First-principles data

α-cristobalite SiO2(101) with 4.9 single silanols per nm², band of the O-C stretch of CH3 bonded to O (the 3rd highest in wavenumber of 3 such; one mode per cell) at the reacting site before the step O-Hf(OMe)3* → O-HfH(OMe)2* + H2C=O (earlier: Hf(OMe)4 monomer binds at O-H and loses OMe as MeOH), 1.6 nm² cell / r2SCAN+rVV10 (remark: such values missed their lab check in r2SCAN+rVV10) / harmonic wavenumber 1066 cm-1 / harmonic wavenumber with D in place of H 1047 cm-1
cubic InP (F-43m, #216), phosphorus self-interstitial, charge +1, Cs symmetry, local vibrational mode: the 2nd highest of 7 found about its light atoms / r²SCAN / harmonic wavenumber 402 cm-1 / harmonic wavenumber (64-site cell, one k-point) 399 cm-1
hexagonal La2O3 (P-3m1, #164), hafnium–nitrogen defect pair (Hf_La–N_O), charge +3, at a 4-fold site of O, C1 symmetry, further mode above the host's phonon bands: the only one, largest on an O with 1 Hf, 3 La and 5 O as neighbours / r²SCAN / harmonic wavenumber 615 cm-1
amorphous InGaZnO4 surface with 6.9 OH groups per nm², band of the rock of CH3 bonded to C (mixed with the C-C stretch of CH3 bonded to C; the 3rd highest in wavenumber of 4 such; 2 modes per cell) at the reacting site before the step O-AlMe(OiPr)* + H2O → O-Al(OH)(OiPr)* + CH4 (earlier: AlMe2(OiPr) monomer binds at O-H and loses Me as CH4), 1.2 nm² supercell / r2SCAN+rVV10 (remark: such values missed their lab check in r2SCAN+rVV10; one small patch, and a learned potential made the glass) / harmonic wavenumber (intensity-weighted mean) 943 cm-1 / harmonic wavenumber with D in place of H 713 cm-1
alpha-Ge, aluminum–nitrogen defect pair (Al_Ge–N_Ge), at the measured lattice, charge 0, C3v symmetry, local vibrational mode: the highest of 4, shared by the defect's N and Al / r²SCAN / harmonic wavenumber 499 cm-1 / harmonic wavenumber (64-site cell, one k-point) 507 cm-1 / harmonic wavenumber (¹⁵N in place of ¹⁴N at the defect's N) 485 cm-1
monoclinic HfO2, silicon–vacancy defect pair (Si_Hf–v_Hf), charge -3, C1 symmetry, local vibrational mode: the highest of 3, mainly a stretch of O-Si / HSE06 at r2SCAN's lattice (remark: its lab check passed, but had no case like this) / harmonic wavenumber 1103 cm-1
saturated AlN(10-10) with one Al–OH bond per topmost Al and one N–H bond per topmost N, band of the bend of OH bonded to Al and Mo (mixed with the bend of NH bonded to three Al; one mode per cell) at the reacting site after the step O-H* + MoO2Cl2 → O-MoO2Cl* + HCl, 0.9 nm² supercell / GGA-PBEsol (remark: the product may have lower forms) / harmonic wavenumber 893 cm-1
tetragonal SrTiO3 (I4/mcm), interstitial H, charge +1, C1 but nearly C2v symmetry, local vibrational mode: the highest of 2, mainly a stretch of O-H / PBEsol at r2SCAN's lattice (remark: the perfect host has unstable modes in r2SCAN) / harmonic wavenumber 3339 cm-1
β-Si3N4(0001) with 6.0 NH2 and 6.0 NH per nm², band of the scissor of NH2 bonded to Si (mixed with the scissor of NH2 bonded to Hf; 3 modes per cell) at the reacting site before the step N-H* + N-Hf(NH2)3* → (N)2Hf(NH2)2* + NH3 (earlier: HfCl4 binds at N-H and loses Cl as HCl, then NH3 replaces the grafted group's Cl with NH2, releasing HCl (three times)), 1.5 nm² cell / r2SCAN+rVV10 (remark: such values missed their lab check in r2SCAN+rVV10) / harmonic wavenumber (intensity-weighted mean) 1577 cm-1 / harmonic wavenumber with D in place of H 1173 cm-1
(110)-oriented silicon with hydrogen surface termination outside the reaction site, band of the Si-H stretch of SiH bonded to three Si (2 modes per cell) beside the reacting site before the step Ge2H6(g) → GeH3* + GeH3* (at two bonded surface atoms (bare Ge and bare Ge)), 1.3 nm² supercell / r2SCAN+rVV10 / harmonic wavenumber (intensity-weighted mean) 2141 cm-1 / anharmonic wavenumber (Morse estimate) 2061 cm-1 / harmonic wavenumber with D in place of H 1539 cm-1
bare (111)-oriented Rh, band of the bend of CH bonded to two C and Co (the 2nd highest in wavenumber of 6 such; one mode per cell) at the reacting site after the step CoCp(CO)2 → Co(C5H5)(CO)* + CO*, 1.0 nm² supercell / GGA-PBEsol (remark: such values missed their lab check in r2SCAN+rVV10; the product may have lower forms) / harmonic wavenumber 1220 cm-1
C-type Y2O3, germanium–hydrogen defect pair (Ge_Y–H_i), charge +2, C1 symmetry, local vibrational mode: the 3rd highest of 3 found about its light atoms, a bend or wag of H across its bond to O / RPBE at r2SCAN's lattice / harmonic wavenumber 888 cm-1
GaN(10-10), clean surface, band of the rock of CH3 bonded to N (the 3rd highest in wavenumber of 3 such; one mode per cell) at the reacting site after the step SiMe3(NMe2) → SiMe3* + NMe2*, 1.0 nm² supercell / GGA-PBEsol (remark: the product may have lower forms) / harmonic wavenumber 1023 cm-1